First-principles data

- O6PuRbSe (P1): r²SCAN mh at 6° to [001] 3.2 m0, valence-band hole effective mass at an angle of 6° to the reciprocal axis a* 4.9 m0
- delafossite CuFeO2: r2SCAN+U in-plane (ab) hole effective mass 2.8 m0, hole effective mass along c 8.9 m0
- Cl8CuGa2 (P2_1/c): r2SCAN+rVV10 hole effective mass along b 4.9 m0, effective mass of holes at an angle of 23° to [10−1] 25 m0
- CsF6RbTi (P312): r²SCAN hole effective mass along c 49 m0
- Cs3ScTe6U2 (C2/m): r2SCAN+rVV10 hole effective mass along b 4.5 m0, hole eff. mass (a direction) 4.5 m0
- NbS4Tc (Pm): r2SCAN+rVV10 m* of holes at 9° from the a-axis 0.66 m0, hole effective mass along b 0.88 m0, effective mass of holes at 9° to the ab-plane normal 1.7 m0
- K2O5S2 (P2_1/m): r²SCAN hole effective mass along b 7.9 m0, mh at 12° to [001] 8.2 m0, valence-band hole effective mass at an angle of 12° to the reciprocal axis a* 22 m0
- Sr2ZnAsN (P21/m): r²SCAN hole effective mass along b 0.11 m0, mh at 3° to [001] 1.0 m0, valence-band hole effective mass at an angle of 3° to the reciprocal axis a* 3.2 m0
- CoO8Re2 (P-3m1): r2SCAN+U+rVV10 in-plane (ab) hole effective mass 4.2 m0, hole effective mass along c 9.1 m0
- Ba2Cu(BO3)2 (C2/m): r²SCAN hole effective mass along b 2.9 m0
- GeLi2S2Se (Cmc2_1): r²SCAN hole effective mass along c 0.36 m0, hole effective mass along b 2.7 m0, hole eff. mass (a direction) 2.7 m0
- In2O4Ra (P2_1/m): r²SCAN m* of holes at 10° from the a-axis 2.0 m0, hole effective mass along b 2.9 m0, effective mass of holes at 10° to the ab-plane normal 3.3 m0